Experimentally, PtFe (L1_0, P4/mmm) has a saturation moment per atom of 1.7 μB (approximate value, magnetometry). We ran DFT-PBE on PtFe (space group R-3m, rhombohedral) (ferromagnetically ordered) and found that its total magnetic moment per atom is 1.58 μB/atom.
We ran rev-vdW-DF2 on MoSn2S6 (space group C2/m) (-1% uniaxial strain along [100]) and found that its total magnetic moment per atom is 0.08 μB/atom.
We ran DFT (r2SCAN) on NiCo2Ru (space group P4/mmm, tetragonal) (remark: not the ground state) and found that its total magnetic moment per atom is 1.15 μB/atom.
We ran DFT (r2SCAN) on Ag2NiPd (space group Pmmm, orthorhombic) and found that its total magnetic moment per atom is 0.20 μB/atom.